formula  symmetry  system  functional  remark  ω_max(Γ) [cm⁻¹]
F2OSb2Sr2Ti2  I4/mmm  (001) plane strained biaxially by +2.25%, remaining dimensions unchanged  DFT (PBEsol)  without LO-TO splitting  413
Ga5In2N7  R3m  -  GFN1-xTB (tight binding)  without LO-TO splitting  513
LiAg6Al  P4/mmm  -  DFT (PBEsol)  without LO-TO splitting  316
Al3La2Pt4Si  P-4m2  -  PET-OMat-S (machine-learned potential)  without LO-TO splitting  332
AgGdOSe  P4/nmm  -  DFT (PBEsol)  without LO-TO splitting  472
CoNi3  I4/mmm  -  EAM (force field)  without LO-TO splitting  319
Cd2Mg2Te5Zn  Imm2  -  DFT (PBEsol)  without LO-TO splitting  285
BeCd4MgS6  Cm  -  PET-MAD-S 1.6 (machine-learned potential)  without LO-TO splitting  517
Ru6CoCu  Pm-3  -  MACE-MPA-0 (machine-learned potential)  without LO-TO splitting  310
C10H10Cl2HgN6O2  P-1  at p = 3 GPa  r²SCAN+D3(BJ)  without LO-TO splitting  3539
K2NbO6Ta  Fm-3m  -  r2SCAN meta-GGA  without LO-TO splitting  911
Na2SSe3SnZn  Cm  -  PET-OMAD-S (machine-learned potential)  without LO-TO splitting  301
Cd3MgS3Te  P3m1  -  PET-OMat-S (machine-learned potential)  without LO-TO splitting  337
SSe2Y2  C2/m  -  PET-MAD-S 1.6 (machine-learned potential)  without LO-TO splitting  265
BaP2Zr  R-3m  -  DFT (PBEsol)  without LO-TO splitting  311
Hg5S3Se2  Cm  -  Stillinger-Weber (force field)  without LO-TO splitting  344
InV3  P4/mmm  -  HISS  without LO-TO splitting  302
C3MoN3Nb5  P3m1  -  PET-OMat-S (machine-learned potential)  without LO-TO splitting  686
Al2CoIr2MoTi2  P-4m2  -  r2SCAN meta-GGA  doubtful; without LO-TO splitting  358
CuNiP2Sr2  P-6m2  -  HISS  without LO-TO splitting  288
F6GePd  R-3m  -  DFT (PBEsol)  without LO-TO splitting  586
Ag2HgPbS2Te2  Aem2  -  PET-OMat-S (machine-learned potential)  without LO-TO splitting  248
Ir4MgTi3  R-3m  -  SevenNet-0 (machine-learned potential)  without LO-TO splitting  254
Au2In2NiPd3  Amm2  -  MACE-MPA-0 (machine-learned potential)  without LO-TO splitting  171